Calculated properties

* reaction Ru(cymene)(chd)(g) + 16 O2(g) → Ru(s) + 16 CO2(g) + 11 H2(g), chd: 1,3-cyclohexadiene, cymene: p-cymene: r2SCAN+rVV10//rev-vdW-DF2 (remark: this method missed its lab check, putting depositions too far uphill) ΔE$_{elec}$ of reaction -60.16 eV, Gibbs reaction energy at 200 °C, all gases at 1 bar each -67.29 eV, Gibbs reaction energy at 300 °C, all gases at 1 bar each -68.44 eV, Gibbs reaction energy at 400 °C, all gases at 1 bar each -69.63 eV
* N on O's site in amorphous InGaZnO4 of low density (5.24 g/cm³), charge -1, as a nitride ion, with N bonded to Zn at 1.84 Å, Ga at 1.87 Å, In at 2.13 Å, In at 2.27 Å: DFT (r2SCAN) (remark: a learned potential made the glass) ω$_{max}$ of the defect (harmonic, host fixed) 746 1/cm, QTAIM charge of that N atom -1.55 e
* gaseous InH2(iPr), name: dihydrido(isopropyl)indium: r2SCAN-D4//ωB97X-D3(BJ) (remark: not checked against measurements) vertical IP 8.53 eV, IP_ad 7.53 eV, vertical EA 0.36 eV, adiabatic electron affinity 0.65 eV, E(neutral) − E(anion) at the anion's equilibrium geometry 1.25 eV
* rutile germania in #136, germanium vacancies, N$_{defect}$ = 1e20 cm^-3, charge state -4, free-carrier scattering omitted: r2SCAN + T-matrix and Boltzmann transport (remark: this method missed its lab check on dopants that give free carriers; the defect's scattering is probably a little low; the change in the bonds probably reaches beyond the atoms calculated; a lower structure may have been missed; this charge state may not be the stable one) κ$_{L}$ (⊥ c, 300 K) 29.8 W/mK, κ$_{ph}$(300 K) along c 44.6 W/mK